ordered Mg0.5Zn0.5Al7 (Amm2, orthorhombic)
functional: r²SCAN
absorption cross section per unit volume of a small sphere in water from 400 to 700 nm: 1.9 μm²/μm³
absorption cross section per unit volume of a small sphere in water from 700 to 1350 nm: 0.57 μm²/μm³